DFT results

Task: estimate the r²SCAN+rVV10 result for InSb3O6 (space group Pbca).
Answer: incompressibility 45 GPa

Task: estimate the r2SCAN meta-GGA result for tetragonal InMg (space group I41/a, tetragonal).
Answer: incompressibility 45 GPa

Q: What does r2SCAN meta-GGA give for hexagonal Be4Zr3Se (space group P-6m2, hexagonal)?
A: The incompressibility is 121 GPa.

Task: estimate the r2SCAN meta-GGA result for monoclinic CuAgSb2Se4 (space group P21/m, monoclinic).
Answer: incompressibility 38 GPa